Calculated properties

[r2SCAN meta-GGA] lithium fluoride (LiF) (space group #225), (100) cleavage, cleavage across an interplanar gap of 1.99 Å, exposing Li and F atoms on each side (remark: not checked against measurements; may be a few % off, from the grid): theoretical cohesive strength for rigid-block separation = 8.89 GPa, opening δ at σ_max = 0.45 Å